First-principles data

## BeCdSi$_{2}$As$_{4}$ (No. 82)
r²SCAN + spin-orbit coupling results
thermoelectric power of the undoped crystal parallel to the a axis at 900 K: -148 μV K⁻¹
thermopower S (undoped, c direction, 900 K): -140 μV K⁻¹

## Cu$_{2}$ZnO$_{4}$ (No. 141), calculated at 600 K
DFT (r2SCAN) results
median mean free path of heat-carrying phonons: 21 nm
thermal-conductivity-weighted median phonon group velocity: 3.5 km s⁻¹
τ$_{median}$ of heat-conducting phonons: 6.4 ps

## BaCu2ZrS4 (I222)
DFT (r2SCAN) results
powder SHG coefficient: 14.2 pm/V
maximum second-order NLO coefficient d for co-polarized fundamental and SH waves: 19.3 pm/V
nonlinear optical Miller delta δ$_{M}$: 0.099 pm/V

## NaVO2 (C2/m)
r²SCAN+U results
dω_max/dP: 4.3 cm-1/GPa
Grüneisen parameter of the highest-frequency mode: 0.94
smallest Gruneisen parameter of phonon modes at 50 cm-1 and above: 0.93
B$_{0}$: 125 GPa

## Cu2InGaTe2Se2 (C2), electrons
r²SCAN + spin-orbit coupling results
remark: The undoped crystal's own electrons and holes change the coefficient by 10 μV/K or more up to 10¹⁸ per cm³ at 600 K and up to 10¹⁹ at 900 K, and the second set's often at heavier doping and lower temperature too. Those values hang on the gap, and on giving electrons and holes the same relaxation time. r2SCAN usually makes a gap too narrow. HSE06 gives these bands a gap of 0.84 eV
300 K Seebeck coefficient when doped to 1e+18 carriers per cubic centimeter: -150 μV K⁻¹
300 K Seebeck coefficient when doped to 1e+19 carriers per cubic centimeter: -54 μV K⁻¹
300 K Seebeck coefficient when doped to 1e+20 carriers per cubic centimeter: -46 μV K⁻¹

## Ba$_{3}$SrMg$_{4}$F$_{16}$ (No. 8), calculated at 300 K
DFT (r2SCAN) results
κ$_{L}$ along a in a single 100 nm grain: 0.97 W/(m K)
κ$_{L}$ along b in a single 100 nm grain: 1.4 W/(m K)
grain-interior phonon thermal conductivity parallel to c at 100 nm grain size: 1.2 W/(m K)

## Cr$_{3}$Se$_{3}$S (No. 8)
DFT (r2SCAN) results
net spin moment: 1.43 Bohr magnetons per atom

## chalcopyrite ZnSiAs$_{2}$
r²SCAN + spin-orbit coupling results
intrinsic σ/τ at 900 K: 0.0018 ×10¹⁸ per Ω m s

## Mg$_{2}$AlO$_{2}$(BO$_{3}$) (No. 55), calculated at 300 K
DFT (r2SCAN) results
lattice thermal conductivity: 19 W/(m K)
lattice contribution to thermal conductivity in the isotopically pure limit: 20 W/(m K)
lattice thermal conductivity including grain-boundary scattering (100 nm grains): 14 W/(m K)
phonon thermal diffusivity D$_{ph}$: 6.6 mm²/s
isochoric heat capacity per unit volume: 2.94 MJ/(m³ K)
heat-capacity-weighted anharmonic linewidth-to-frequency ratio in percent: 0.99

## GdBi$_{2}$O$_{4}$Br (No. 123), calculated at 600 K
DFT (r2SCAN) results
median mean free path of heat-carrying phonons: 16 nm
thermal-conductivity-weighted median phonon group velocity: 2.1 km s⁻¹
τ$_{median}$ of heat-conducting phonons: 7.1 ps

## Ag5VS4F2 (Amm2)
DFT (r2SCAN) results
remark: without LO-TO splitting
highest Γ-point phonon frequency: 450 cm^-1

## KNdGeS$_{4}$ (No. 4)
r²SCAN+rVV10 results
distance between the nearest germanium and sulfur atoms: 2.18 Å
distance between the nearest neodymium and sulfur atoms: 2.87 Å
distance between the nearest potassium and sulfur atoms: 3.19 Å